compound, functional, remark, ruthenium vacancy formation energy [eV], SIA formation energy of Ru [eV]
Ru self-diffusion along the (10-11)[1-210] symmetric tilt grain boundary in hcp Ru, RPBE, the same calculation in r2SCAN missed its lab check, 1.87, 5.16